DFT results

With PBE, we obtain for Mg$_{3}$Cd$_{5}$O$_{8}$ in Pm, monoclinic an average electron effective mass of 0.18 m0.